DFT results

When an antiparallel bilayer of WSi2N4 in AbBcBbA BaAcAaB stacking (stacking written from the bottom layer up, anion sites capitalized) is calculated with rev-vdW-DF2 (remark: not checked against measurements), the interlayer shear mode of rigid layers is 20.4 cm⁻¹ and the interlayer breathing mode of rigid layers is 28.7 cm⁻¹. When a bilayer of α-In2Se3-type In2S3 (fourfold side up) on α-In2Se3-type In2S3 (fourfold side down) in AbBcA BcAaB stacking (stacking written from the bottom layer up, anion sites capitalized) is calculated with rev-vdW-DF2 (remark: not checked against measurements), the interlayer shear mode of rigid layers is 16.4 cm⁻¹ and the interlayer breathing mode of rigid layers is 24.4 cm⁻¹. When a bilayer of α-In2Se3 (fourfold side up) on α-In2Se3 (fourfold side down) in AbBcA CaBbC stacking (sites lettered from the bottom, anions in capitals) is calculated with optB86b-vdW (remark: not checked against measurements), the interlayer shear mode of rigid layers is 11.4 cm⁻¹ and the interlayer breathing mode of rigid layers is 22.5 cm⁻¹. When a bilayer of α-In2Se3-type Ga2Se3 (fourfold side down) on α-In2Se3-type Ga2Se3 (fourfold side up) in AcBbA CbBaC stacking (stacking written from the bottom layer up, anion sites capitalized) is calculated with r²SCAN+rVV10 (remark: not checked against measurements; rough, as the fitted sliding curve is poor), the interlayer shear mode of rigid layers is 12.3 cm⁻¹.